{"formula": "(010)-oriented InPt2Sr2 surface", "sg": "C2/c", "case": "11.9 Å film", "xc": "r2SCAN+SOC", "work function [eV]": 3.02}
{"formula": "Ba2IrO6Zn", "sg": "Fm-3m", "xc": "DFT-HSE06", "remark": "not the ground state", "energy of formation [eV/atom]": -1.78}
{"formula": "Ca3Y", "sg": "P4/nmm", "case": "neutral Ca-site vacancy (V_Ca) (site 1 of 3), 32-atom cell, Ca-rich", "xc": "DFT-HSE06", "remark": "doubtful: it includes the strain energy of another functional's geometry", "defect formation energy [eV]": 1.23}
{"formula": "MgTi2Ir2", "sg": "P4/mbm", "case": "(101) surface, 10.9 Å film", "xc": "DFT-r2SCAN", "mean distance to the nearest neighbour [Å]": 2.574, "distance between the film's outermost nuclei [Å]": 10.06, "shortest distance between two atoms [Å]": 2.379}
{"formula": "B4TaV", "sg": "P6/mmm", "xc": "DFT-PBEsol", "calculated band gap [eV]": 0.00}
{"formula": "(100)-oriented FrTe2V surface", "sg": "C2/c", "case": "11.3 Å film", "xc": "DFT-PBEsol", "density of states within about 0.2 eV of the Fermi level [states/eV per atom]": 0.777, "spin polarisation near the Fermi level [%]": 44.20, "largest spin moment on one atom [μB]": 2.101}
{"formula": "GaSc2Zn", "sg": "P4/mmm", "case": "Ga-site Pb (Pb_Ga), 1 in 8", "xc": "PET-OMat-S (machine-learned potential)", "substitution energy [eV]": 0.78}
{"formula": "(100)-oriented AlCaMgPt2 surface", "sg": "I-4m2", "case": "12.3 Å film", "xc": "v2-sregTM", "density of states within about 0.2 eV of the Fermi level [states/eV per atom]": 0.389}
{"formula": "Fr2Se3", "sg": "Cmc21", "case": "(110) surface, 19.5 Å film", "xc": "DFT-r2SCAN", "surface energy [J/m2]": 0.14}
{"formula": "(10-10)-oriented Al6Ge2Rh surface", "sg": "P-62m", "case": "17.5 Å film", "xc": "DFT-PBEsol", "surface energy [J/m2]": 0.92}
{"formula": "Al5SrZn2", "sg": "Immm", "xc": "r2SCAN+D4", "volume [Å³/atom]": 18.9}
{"formula": "(110)-oriented CrRh surface", "sg": "P4/mmm", "case": "9.2 Å film", "xc": "DFT-r2SCAN", "net moment [μB/atom]": 1.66}